1. SiO2(101) surface (α-cristobalite) bearing 4.9 OH/nm² as single silanols, reaction O-H* + Co(acac)2 → O-Co(acac)* + Hacac (first ligand exchange), periodic surface cell, 1.63 nm²: r2SCAN+rVV10 (remark: this method missed its lab check on barriers) forward reaction barrier from the adsorbed state 0.42 eV, activation energy of the reverse reaction starting from the adsorbed products 0.00 eV, overall activation energy, largest rise from any state to a later one, with desorption included 1.59 eV